formula; symmetry; method; result
Hf4AlGe; I422; r2SCAN; "⟨V_Bader⟩(Hf) 18.8 Å^3; ⟨V_Bader⟩(Al) 18.4 Å^3; ⟨V_Bader⟩(Ge) 24.3 Å^3"
YRhGa6; P4/mmm; r2SCAN; "⟨V_Bader⟩(Y) 17.2 Å^3; ⟨V_Bader⟩(Rh) 19.8 Å^3; ⟨V_Bader⟩(Ga) 17.8 Å^3"
YHf5N6; C2/m; r2SCAN; "⟨V_Bader⟩(Y) 11.9 Å^3; ⟨V_Bader⟩(Hf) 11.3 Å^3; ⟨V_Bader⟩(N) 12.6 Å^3"
CaPdAl; Pbcm; r2SCAN; "⟨V_Bader⟩(Ca) 14.9 Å^3; ⟨V_Bader⟩(Pd) 32.6 Å^3; ⟨V_Bader⟩(Al) 15.0 Å^3"
C12H9BrN4O; P-1; r²SCAN+rVV10; "⟨V_Bader⟩(C) 9.5 Å^3; ⟨V_Bader⟩(H) 5.8 Å^3; ⟨V_Bader⟩(O) 16.8 Å^3; ⟨V_Bader⟩(N) 14.6 Å^3; ⟨V_Bader⟩(Br) 34.7 Å^3"
Sr3PdIn2; Pnma; r2SCAN; "⟨V_Bader⟩(Sr) 23.9 Å^3; ⟨V_Bader⟩(Pd) 33.2 Å^3; ⟨V_Bader⟩(In) 49.4 Å^3"
MgHg2Te3; Cmc21; r²SCAN+rVV10; "⟨V_Bader⟩(Mg) 7.7 Å^3; ⟨V_Bader⟩(Hg) 29.6 Å^3; ⟨V_Bader⟩(Te) 46.2 Å^3"
AgAu4; I4/m; r2SCAN; "⟨V_Bader⟩(Ag) 15.2 Å^3; ⟨V_Bader⟩(Au) 18.1 Å^3"
ZrRh4Al3; R-3m; r2SCAN; "⟨V_Bader⟩(Zr) 11.8 Å^3; ⟨V_Bader⟩(Rh) 21.3 Å^3; ⟨V_Bader⟩(Al) 6.1 Å^3"
La2Pt3Ga2; Cmcm; r2SCAN; "⟨V_Bader⟩(La) 20.7 Å^3; ⟨V_Bader⟩(Pt) 25.8 Å^3; ⟨V_Bader⟩(Ga) 14.9 Å^3"
NiPt8Au2; C2/m; r2SCAN; "⟨V_Bader⟩(Ni) 9.8 Å^3; ⟨V_Bader⟩(Pt) 15.9 Å^3; ⟨V_Bader⟩(Au) 15.9 Å^3"
LaMg2Ir2; I4/mmm; r2SCAN; "⟨V_Bader⟩(La) 21.6 Å^3; ⟨V_Bader⟩(Mg) 6.3 Å^3; ⟨V_Bader⟩(Ir) 34.6 Å^3"
Ca2Pb (dicalcium plumbide); Pnma; r2SCAN; "⟨V_Bader⟩(Ca) 17.4 Å^3; ⟨V_Bader⟩(Pb) 63.1 Å^3"
FeB-type YbCu; -; r2SCAN; "⟨V_Bader⟩(Yb) 19.0 Å^3; ⟨V_Bader⟩(Cu) 24.0 Å^3"
BaIrSi2; R-3m; r2SCAN; "⟨V_Bader⟩(Ba) 27.1 Å^3; ⟨V_Bader⟩(Ir) 26.8 Å^3; ⟨V_Bader⟩(Si) 16.6 Å^3"
V12Ge3As; Pmmm; r2SCAN; "⟨V_Bader⟩(V) 11.6 Å^3; ⟨V_Bader⟩(Ge) 18.1 Å^3; ⟨V_Bader⟩(As) 18.6 Å^3"
Pd8In2Al; Immm; r2SCAN; "⟨V_Bader⟩(Pd) 17.7 Å^3; ⟨V_Bader⟩(In) 14.8 Å^3; ⟨V_Bader⟩(Al) 6.1 Å^3"
LaY5Al6; Immm; r2SCAN; "⟨V_Bader⟩(La) 24.8 Å^3; ⟨V_Bader⟩(Y) 17.8 Å^3; ⟨V_Bader⟩(Al) 29.1 Å^3"
CaY2Mg2; Cmcm; r2SCAN; "⟨V_Bader⟩(Ca) 17.7 Å^3; ⟨V_Bader⟩(Y) 30.8 Å^3; ⟨V_Bader⟩(Mg) 35.8 Å^3"
Mn2NiIn; F-43m; r2SCAN; "⟨V_Bader⟩(Mn) 13.3 Å^3; ⟨V_Bader⟩(Ni) 14.9 Å^3; ⟨V_Bader⟩(In) 18.0 Å^3"
Mg5PdAu2In2; P4/mbm; r2SCAN; "⟨V_Bader⟩(Mg) 6.8 Å^3; ⟨V_Bader⟩(Pd) 38.0 Å^3; ⟨V_Bader⟩(Au) 34.0 Å^3; ⟨V_Bader⟩(In) 30.9 Å^3"
HgCd7Te8; F-43m; r²SCAN+rVV10; "⟨V_Bader⟩(Hg) 29.8 Å^3; ⟨V_Bader⟩(Cd) 24.6 Å^3; ⟨V_Bader⟩(Te) 44.0 Å^3"
La5Ni2Cu; I4/mcm; r2SCAN; "⟨V_Bader⟩(La) 26.9 Å^3; ⟨V_Bader⟩(Ni) 23.2 Å^3; ⟨V_Bader⟩(Cu) 29.5 Å^3"
La2YAl2; P4/mbm; r2SCAN; "⟨V_Bader⟩(La) 28.1 Å^3; ⟨V_Bader⟩(Y) 27.1 Å^3; ⟨V_Bader⟩(Al) 34.4 Å^3"
C8H5ClIN3; Pna2_1; r²SCAN+rVV10; "⟨V_Bader⟩(C) 10.4 Å^3; ⟨V_Bader⟩(H) 6.8 Å^3; ⟨V_Bader⟩(N) 12.7 Å^3; ⟨V_Bader⟩(I) 44.1 Å^3; ⟨V_Bader⟩(Cl) 30.3 Å^3"
Sc2IO6; P4_2/mnm; r2SCAN; "⟨V_Bader⟩(Sc) 8.5 Å^3; ⟨V_Bader⟩(I) 10.7 Å^3; ⟨V_Bader⟩(O) 13.6 Å^3"
Cu3Zn2; C2/m; r2SCAN; "⟨V_Bader⟩(Cu) 12.3 Å^3; ⟨V_Bader⟩(Zn) 12.1 Å^3"
Cu2CdTe3O8Cl2; P2/c; r²SCAN+U+rVV10; "⟨V_Bader⟩(Cu) 10.9 Å^3; ⟨V_Bader⟩(Cd) 15.8 Å^3; ⟨V_Bader⟩(Te) 18.7 Å^3; ⟨V_Bader⟩(Cl) 28.8 Å^3; ⟨V_Bader⟩(O) 13.8 Å^3"
C18H16CdN14O2; P-1; r²SCAN+rVV10; "⟨V_Bader⟩(Cd) 14.9 Å^3; ⟨V_Bader⟩(C) 9.5 Å^3; ⟨V_Bader⟩(O) 18.1 Å^3; ⟨V_Bader⟩(N) 13.0 Å^3; ⟨V_Bader⟩(H) 4.6 Å^3"
PtAg2Ga8; C2/m; r2SCAN; "⟨V_Bader⟩(Pt) 23.3 Å^3; ⟨V_Bader⟩(Ag) 19.9 Å^3; ⟨V_Bader⟩(Ga) 16.7 Å^3"
C9H8O; P21/c; r²SCAN+rVV10; "⟨V_Bader⟩(C) 10.7 Å^3; ⟨V_Bader⟩(H) 6.3 Å^3; ⟨V_Bader⟩(O) 19.6 Å^3"
LiCu6Al; P-6m2; r2SCAN; "⟨V_Bader⟩(Li) 3.0 Å^3; ⟨V_Bader⟩(Cu) 14.1 Å^3; ⟨V_Bader⟩(Al) 7.0 Å^3"